Simulation summary

| crystal | space group | system | theory | remark | smallest-magnitude principal value of the ⁶⁹Ga hyperfine tensor [MHz] | gallium-69 hyperfine parameter along the principal axis of second-strongest coupling [MHz] | largest-magnitude principal value of the ⁶⁹Ga hyperfine tensor [MHz] |
|---|---|---|---|---|---|---|---|
| InGaZnO₄ | P2/m | iridium incorporated on the gallium sublattice (Ir_Ga), Ga and Zn ordered in rows, charge 0, spin 1, about Cs symmetry, nucleus: Ga with 5 O at 1.86 to 2.21 Å, 3.39 Å from the atom with the most spin, mean of 2 alike | HSE06 | the isotropic part lacks core polarization | 46.2 | 47.6 | 54.4 |